When wurtzite aluminum nitride (+2.25% shear strain between [0001] and [1-100]) is calculated with HSE06, the calculated smallest direct gap is 5.621 eV, the energy relative to the unstrained cell is 2.015 meV/atom and the shear stress is 2.770 GPa. Measurements on unstrained AlN (adamantine, P63mc) find a band gap of 6.2 eV (300 K).

We ran PET-OMat-S (machine-learned potential) on Sr2MnSnO6 (I4/m) and found that its volume is 12.6 Å³/atom.

We ran vdW-DF3-opt2 on PtCdAgZn (P4mm) (on the lattice of PtAuAgZn) and found that its density of states within about 0.2 eV of the Fermi level is 0.306 states/eV per atom.

When Y3CuSnSe7 (P63) is calculated with rSCAN, the calculated band gap is 1.40 eV.

We ran BEEF-vdW on TiPtGa (P63/mmc) and found that its density of states within about 0.2 eV of the Fermi level is 0.650 states/eV per atom.

When Ge2Sc2S2Te3 (R3m) is calculated with rVV10, the volume is 26.5 Å³/atom.

When zirconium ditelluride (R-3m) (+2.4% uniaxial strain along [11-20]) is calculated with HSEsol+SOC, the density of states within about 0.2 eV of the Fermi level is 0.168 states/eV per atom and the mean Fermi velocity is 4.672 10⁵ m/s.

We ran SCAN on tribarium tungstate (R-3) (remark: doubtful: it includes the strain energy of another functional's geometry) and found that its energy of formation is -2.92 eV/atom.

When ZrTiN2 (P-3m1) is calculated with AM05, the density of states within about 0.2 eV of the Fermi level is 0.334 states/eV per atom.

When PbGe5C2 (Pmm2) is calculated with PBEsol, the bulk modulus is 85 GPa.

We ran LDA on Na2Pd3 (C2/m) and found that its density of states within about 0.4 eV of the Fermi level is 0.780 states/eV per atom.

When B1 tantalum carbide is calculated with HSE06 (remark: without LO-TO splitting), the top optical phonon is 570 cm-1.